Computed values

Q: What does RPBE//rev-vdW-DF2 give for the reaction Ru(CH2CHCH2)2(cod)* + O* → Ru(CH2CHCH2)(cod)* + CH2CHCH2O* on Ru(0001) (cod: 1,5-cyclooctadiene) (remark: this method puts whole depositions too far uphill)?
A: The ΔE_r (each adsorbed species calculated separately) is -0.49 eV.